| crystal | space group | functional | total spin magnetic moment with spin-orbit coupling [μB per formula unit] |
|---|---|---|---|
| rhombohedral Tl₂BiU₃O₁₂ | R3̄m, no. 166 | r2SCAN meta-GGA | 0.95 |
| rhombohedral K₄CePa₃N₈ | R3̄m, no. 166 | r2SCAN meta-GGA | 0.00 |
| Ni12Sn3Ge | P4/mmm | r2SCAN meta-GGA | 0.46 |
| monoclinic Ta₂V₄Co₃C₃ | C2/c, no. 15 | r2SCAN meta-GGA | 2.13 |
| tetragonal Fe₂AuAl | P4mm, no. 99 | r2SCAN meta-GGA | 5.24 |
| orthorhombic Cs₅P₂I₂ | Cmce, no. 64 | r2SCAN+rVV10 | 1.00 |
| tetragonal TaNi₇As₂ | I4/mmm, no. 139 | r2SCAN meta-GGA | 0.75 |
| trigonal BaBiTeO₆ | P312, no. 149 | r2SCAN meta-GGA | 0.95 |